First-principles data

a Si vacancy near the interface of SiO2 on the polar faces of 4H-SiC, 3.2 Å into the 4H-SiC from interface 1, the Si face, (0001), of 4H-SiC against SiO2, at a site bonded to 4 C / HISS (remark: one site in one model; the defect moves or rebonds away from this site; the same calculation in HSE06 missed its lab check) / transition level above valence band of 4H-SiC (+2/+1) 1.32 eV / transition level above valence band of 4H-SiC (+1/-1) 2.01 eV